DFT results

Compound & Space group & System & Theory & Remark & Isotropic ³¹P hyperfine coupling constant [MHz] & ³¹P anisotropic hyperfine coupling constant b (A∥ = a + 2b) [MHz] \\
\hline
zinc-blende InP & F-43m & Au on In's site, charge +1, spin 3/2, about Td symmetry, nucleus: P with 1 Au at 2.45 Å and 3 In at 2.58 Å, 2.45 Å from the atom with the most spin, mean of 4 alike & HSE06 & the ground state is unsure; the isotropic part lacks core polarization & 54.1 & 29.7 \\
zinc-blende GaP & F$\bar{4}$3m, #216 & Os-for-Ga substitution, charge 0, spin 1/2, about C3v symmetry, nucleus: P with 1 Os at 2.27 Å and 3 Ga at 2.37 to 2.40 Å, 2.27 Å from the atom with the most spin, mean of 3 alike & HSE06 & the isotropic part lacks core polarization & -24.5 & 5.00 \\